Computed values

crystal  symmetry  case  method  remark  result
orthorhombic NiSO₄  No. 63  at 300 K  r2SCAN+U  -  lattice thermal conductivity 11 W/(m K); isotopically pure lattice thermal conductivity 11 W/(m K); lattice thermal conductivity in 100 nm grains 7.4 W/(m K); lattice thermal diffusivity 4.3 mm²/s; isochoric heat capacity 2.49 MJ/(m³ K); heat capacity weighted anharmonic linewidth percent of frequency 1.2
orthorhombic Sr₂Pb  No. 62  electrons in the conduction band  HSE06+SOC  -  Seebeck coefficient at 600 K (doping 1e+18 per cm³) -133 μV/K; Seebeck coefficient at 600 K (doping 1e+19 per cm³) -134 μV/K; Seebeck coefficient at 600 K (doping 1e+20 per cm³) -133 μV/K
monoclinic Ca₄O₃F₂  No. 12  -  r2SCAN  -  vibrational free energy (50 K) 53 meV/atom; vibrational free energy (100 K) 51 meV/atom; vibrational free energy (200 K) 42 meV/atom; vibrational free energy (298 K) 25 meV/atom; vibrational free energy (600 K) -68 meV/atom; vibrational free energy (1000 K) -250 meV/atom
cubic Th₃Sb₄  No. 220  -  r2SCAN+rVV10 and r2SCAN  signs depend on the cell's orientation  piezoelectric stress coefficient (e14) -0.29 C/m²